Simulation summary

[rev-vdW-DF2] solid Tl(acac), molecular crystal, space group Iba2, 4 formula units per primitive cell (remark: this method missed its lab check on differences between like compounds; melting and decomposition are ignored; this method overstates metal-organics' vapor pressures, on average over tenfold; the molecule's bonding changes as it leaves the crystal; this functional's sublimation energies depend on the pseudopotentials): log10 vapour pressure (Pa) at 25 °C = -1.9, log10 vapour pressure (Pa) at 75 °C = 0.6, log10 vapour pressure (Pa) at 125 °C = 2.4, log10 vapour pressure (Pa) at 175 °C = 3.8, sublimation temperature at 1 Torr vapor pressure = 390 K
[rev-vdW-DF2] solid Ag3(C5HF6N2)3 (C5HF6N2 has SMILES FC(F)(F)c1cc(C(F)(F)F)[n-]n1), ordered model of a disordered molecular solid, P-1 symmetry, primitive-cell Z = 2 (remark: this method missed its lab check on differences between like compounds; melting and decomposition are ignored; this method overstates metal-organics' vapor pressures, on average over tenfold; a very soft mode may overstate the entropy and pressure; this functional's sublimation energies depend on the pseudopotentials): log10 vapour pressure (Pa) at 25 °C = -5.7, log10 vapour pressure (Pa) at 100 °C = -0.2, log10 vapour pressure (Pa) at 150 °C = 2.4, log10 vapour pressure (Pa) at 200 °C = 4.4, sublimation temperature at 1 Torr vapor pressure = 417 K
[rev-vdW-DF2] solid Mn(C10H27Si3)(C9H21Si2) (C10H27Si3 has SMILES C[Si](C)(C)[C-]([Si](C)(C)C)[Si](C)(C)C, C9H21Si2 has SMILES C[Si](C)(C)C=C[CH-][Si](C)(C)C), crystalline molecular solid, P-1 symmetry, primitive-cell Z = 2 (remark: this method missed its lab check on differences between like compounds; melting and decomposition are ignored; this method overstates metal-organics' vapor pressures, on average over tenfold; this functional's sublimation energies depend on the pseudopotentials): log10 vapour pressure (Pa) at 25 °C = -5.8, log10 vapour pressure (Pa) at 125 °C = 0.2, log10 vapour pressure (Pa) at 175 °C = 2.2, log10 vapour pressure (Pa) at 225 °C = 3.7, sublimation temperature at 1 Torr vapor pressure = 447 K
[PBE0-D4//rev-vdW-DF2] solid Al2(C11H23NO3)2(Me)2 (C11H23NO3 has SMILES COCCN(CC(C)(C)[O-])CC(C)(C)[O-]), molecular crystal in the P-1 structure, primitive cell of 1 formula unit (remark: the same calculation in rev-vdW-DF2 missed its lab check on differences between like compounds; melting and decomposition are ignored; this method overstates metal-organics' vapor pressures, on average over tenfold): log10 vapour pressure (Pa) at 25 °C = -5.5, log10 vapour pressure (Pa) at 200 °C = 4.1, log10 vapour pressure (Pa) at 250 °C = 5.7, log10 vapour pressure (Pa) at 300 °C = 7.0, sublimation temperature at 1 Torr vapor pressure = 421 K
[PBE0-D4//rev-vdW-DF2] solid Sn(C6H11S)4 (C6H11S has SMILES [S-]C1CCCCC1), crystalline molecular solid, P42/n symmetry, primitive-cell Z = 2 (remark: the same calculation in rev-vdW-DF2 missed its lab check on differences between like compounds; melting and decomposition are ignored; this method overstates metal-organics' vapor pressures, on average over tenfold; a very soft mode may overstate the entropy and pressure): log10 vapour pressure (Pa) at 175 °C = 3.5
[PBE0-D4//rev-vdW-DF2] solid Fe(tmeda)(hfac)2, crystalline molecular solid, C2/c symmetry, primitive-cell Z = 2 (remark: the same calculation in rev-vdW-DF2 missed its lab check on differences between like compounds; melting and decomposition are ignored; this method overstates metal-organics' vapor pressures, on average over tenfold; a very soft mode may overstate the entropy and pressure): log10 vapour pressure (Pa) at 25 °C = 1.9, log10 vapour pressure (Pa) at 50 °C = 3.2, log10 vapour pressure (Pa) at 100 °C = 5.3, log10 vapour pressure (Pa) at 150 °C = 6.9, sublimation temperature at 1 Torr vapor pressure = 303 K
[PBE0-D4//rev-vdW-DF2] solid C8H18Si2 (SMILES C[Si](C)(C)C#C[Si](C)(C)C), molecular crystal, space group P21/c, 2 formula units per primitive cell (remark: the same calculation in rev-vdW-DF2 missed its lab check on differences between like compounds; melting and decomposition are ignored; a very soft mode may overstate the entropy and pressure): log10 vapour pressure (Pa) at -25 °C = 1.0